Computed values

When tetragonal Pt2RuV (P4/mmm) (on the lattice of VFePt2) is calculated with DFT (PBEsol) (remark: without LO-TO splitting), the top zone-centre optical mode is 250 cm^-1. We ran DFT (PBEsol) on rhombohedral CaLi2Na2P2 (R-3m) and found that its lowest ω_opt(Γ) (< 0 if imaginary) is 134.3 cm^-1, its one-third of the trace of the high-frequency dielectric tensor is 7.801 and its long-wavelength refractive index n_∞ averaged over polarisation directions is 2.793. When Hf3NbC4 (Pmmm) is calculated with rSCAN, the D(E) averaged from about 0.2 eV below to about 0.2 eV above E_F is 0.203 states/eV per atom. We ran DFT (r2SCAN) on triclinic In2MgSSe3 (P1) and found that its one-third of the trace of the high-frequency dielectric tensor is 5.596 and its long-wavelength refractive index n_∞ averaged over polarisation directions is 2.365. When α-O (at 6 GPa) is calculated with BLYP+D3, the magnetization M is 1.00 μB/atom. When hexagonal GeMn (P6/mmm) is calculated with HISS (remark: doubtful; without LO-TO splitting), the top zone-centre optical mode is 301 cm^-1. When tetragonal In2Se4Zn (P-42m) (-2% biaxial strain in the (001) plane) is calculated with vdW-DF3-opt1, the E_strained − E_unstrained is 3.859 meV/atom and the direction-averaged in-plane stress σ_ip (positive for tension) is -1.107 GPa. We ran hybrid DFT (HSE06) on Pt2Mo-type VNi2 (Immm) (+3% uniaxial strain along [001]) and found that its computed band gap E_g is 0.00 eV.